Calculations on Ta45Al30N25 (amorphous) (melted and then quenched) with DFT-PBEsol (remark: a learned potential made the glass) yield a shortest N–N nearest-neighbor distance of 2.44 Å, a shortest N–Al distance of 1.86 Å, a shortest N–Ta distance of 1.96 Å, a shortest Al–Al nearest-neighbor distance of 2.47 Å, a shortest Al–Ta distance of 2.57 Å and a shortest Ta–Ta nearest-neighbor distance of 2.66 Å.